First-principles data

Q: What does r2SCAN+U give for La$_2$CoCrO$_6$ [P2$_1$/c]?
A: The theoretical least direct gap is 1.63 eV.

Q: What does DFT (r2SCAN) give for LaAc$_2$NpO$_8$ [P2/m]?
A: The theoretical least direct gap is 1.06 eV and the theoretical band gap with spin-orbit coupling is 0.78 eV.

Task: estimate the hybrid DFT (HSE06) result for Tl$_2$HgSnCl$_4$ [C2/m].
Answer: theoretical least direct gap 2.53 eV, theoretical band gap with spin-orbit coupling 1.94 eV and theoretical least direct gap with spin-orbit coupling 2.38 eV

Q: What does hybrid DFT (HSE06) give for C13H13AgN4O4S [P-1]?
A: The theoretical least direct gap is 3.89 eV and the theoretical band gap with spin-orbit coupling is 3.85 eV.

Q: What does hybrid DFT (HSE06) give for CuPtPSe2 [Cmc21]?
A: The theoretical least direct gap is 0.85 eV, the theoretical band gap with spin-orbit coupling is 0.14 eV and the theoretical least direct gap with spin-orbit coupling is 0.88 eV.

Task: estimate the hybrid DFT (HSE06) result for LaAuOSe [Cmme].
Answer: theoretical least direct gap 1.86 eV, theoretical band gap with spin-orbit coupling 1.45 eV and theoretical least direct gap with spin-orbit coupling 1.72 eV

Q: What does DFT (r2SCAN) give for Rb$_2$Y$_2$BiO$_6$ [C2/m]?
A: The theoretical least direct gap is 1.73 eV and the theoretical band gap with spin-orbit coupling is 0.29 eV.

Q: What does hybrid DFT (HSE06) give for LiTlUTe3 [Cmcm]?
A: The theoretical least direct gap is 1.59 eV.

Task: estimate the r2SCAN+rVV10 result for NaTl$_4$I$_5$ [Immm].
Answer: theoretical least direct gap 2.53 eV and theoretical band gap with spin-orbit coupling 1.97 eV

Task: estimate the DFT (r2SCAN) result for Li$_4$PtHfO$_6$ [C2].
Answer: theoretical least direct gap 2.85 eV and theoretical band gap with spin-orbit coupling 2.73 eV

Q: What does r2SCAN+rVV10 give for CsScTe$_2$ [R-3m]?
A: The theoretical least direct gap is 1.65 eV and the theoretical band gap with spin-orbit coupling is 0.78 eV.

Task: estimate the hybrid DFT (HSE06) result for Cu$_2$MnSnTe$_4$ [I-42m].
Answer: theoretical least direct gap 0.81 eV